Simulation summary

Compound; Symmetry; Case; Theory; Remark; Calculated band-gap energy [eV]; measured
B3 magnesium selenide; -; -; r²SCANh; -; 3.88; band gap = 4.05 eV (zinc blende, 300 K)
Rb4HCl2Br; P2/m; -0.5% uniaxial strain along [100]; B1WC; -; 4.63; -
rock-salt ScN; Fm-3m; -1.5% biaxial strain in the (110) plane; PBEsol; -; 0.00; unstrained ScN (Fm-3m): band gap = 0.9 eV
alpha-CdSO4; Pmn21; -; r²SCAN+rVV10; -; 3.92; -
Ba3CaFe2Se9; #156; -; HSE06; not the ground state; 0.00; -
Na2Mg2Si2O7; #162; -; HSE06; -; 5.82; -
GaAl2P3; #119; -; LDA; -; 1.47; -
WRh2Cu; Fmmm; -; optB88-vdW; -; 0.00; -
lithium niobite (LiNbO2); #194; ε_[11-20] = -1%, uniaxial; r²SCAN+D3(BJ)-ATM; -; 1.78; -
AgZn2InO4; #121; ε_[110] = -2%, uniaxial; r²SCAN; doubtful: the gap is so narrow that the bands may be crossed or inverted; 0.05; -
B2Al4P5As; #156; -; B3PW91; -; 1.86; -
nitrogen monosulfide (NS); #14; -; M06-SX; doubtful: a label or description may not fit the structure that was computed; 3.77; -